We ran HSE06 hybrid DFT on the germanium-cadmium pair (Ge_Ga–Cd_Ga) in gallium nitride GaN (spin-1/2 center with charge +1 and roughly C1 symmetry) and found that its N↑ − N↓ summed over all Cd atoms is 0.04 electrons, its N↑ − N↓ summed over all Ga atoms is -0.03 electrons, its N↑ − N↓ summed over all Ge atoms is 0.00 electrons and its N↑ − N↓ summed over all N atoms is 0.99 electrons.